formula & space group & system & functional & net magnetization [μB/atom] \\
\hline
SrB2MnO6 & R-3 & uud state & WC & 0.1 \\
CrAu3 & Pm-3m & +2% biaxial strain in (001), no Poisson relaxation & DFT-LDA & 1.1 \\
Fe5Si & P-3m1 & +1% biaxial strain in (0001), no Poisson relaxation & v2-sregTM & 1.6 \\
RbPrS2 & R-3m & -0.75% biaxial strain parallel to (0001) & DFT-LDA & 0.5 \\